DFT results

orthorhombic perovskite NaOsO3 was studied in r²SCAN, where its weak magnetisation μ0M equals 13.8 mT.
chromium trifluoride [P42/mnm, tetragonal] was studied in r2SCAN+U, where its weak magnetisation μ0M equals 0.1 mT.
MgTiMo2O6 [Imm2, orthorhombic] was studied in r2SCAN+U, where its weak magnetisation μ0M equals 33.0 mT.
BiCrO3 [Pnma] was studied in r²SCAN, where its weak magnetisation μ0M equals 9.9 mT.